{"formula": "an isolated pair of neutral C and Ge atoms", "case": "lowest electronic state found, the interaction energy over the bare nuclei's repulsion", "xc": "scalar-relativistic r2SCAN", "remark": "not checked against measurements", "screening function at an interatomic distance of 0.9 Å": 0.0152, "screening function at an interatomic distance of 1 Å": 0.0101, "screening function at an interatomic distance of 1.1 Å": 0.00624, "screening function at an interatomic distance of 1.2 Å": 0.00337, "screening function at an interatomic distance of 1.3 Å": 0.00132, "screening function at an interatomic distance of 1.4 Å": -7.82e-05}
{"formula": "4H-SiC", "sg": "P63mc", "case": "Er on Si's site, 4H polytype, quasi-cubic (k) Si site, charge -1", "xc": "r2SCAN", "interatomic separation r(Er-C) for the 3 C atoms closest to Er [angstrom]": 2.19, "Er–C stretching force constant for the 3 nearest C neighbors [eV/Å²]": 12.8, "distance between Er and its 4th closest C neighbour [angstrom]": 2.22, "spring constant along the line from erbium to the 4th closest carbon atom [eV/Å²]": 11.3}